First-principles data

A (100) film of InAg (t_film ≈ 12 Å, surface ∥ parent {101}_tet, Au replacing the outermost In) was studied in GGA-PBE, where its nearest-neighbor distance averaged over all atoms equals 2.838 angstrom, its geometric thickness (center to center of the outermost atoms) equals 9.147 angstrom and its separation between a replacement atom and the closest atom in the rest of the thin film equals 2.783 angstrom.

the ordered Hf0.5Zr0.5O2(100) surface (space group P21, #4) (d_slab = 15.1 Å) was studied in GGA-PBEsol, where its nearest-neighbor distance averaged over all atoms equals 2.059 angstrom, its distance between the top and bottom atomic planes of the slab equals 14.28 angstrom and its shortest interatomic distance equals 1.957 angstrom.

Within GGA-PBEsol, the In2BAs3(11-20) surface (space group P3m1, #156) (d_slab = 8.0 Å) is found to have a nearest-neighbor distance averaged over all atoms of 2.333 angstrom, a distance between the top and bottom atomic planes of the slab of 7.125 angstrom and a shortest interatomic distance of 2.033 angstrom.

the GaAl5N6(10-10) surface (space group P31m, #157) (d_slab = 14.1 Å) was studied in GGA-PBEsol, where its nearest-neighbor distance averaged over all atoms equals 1.865 angstrom, its distance between the top and bottom atomic planes of the slab equals 12.61 angstrom and its shortest interatomic distance equals 1.789 angstrom.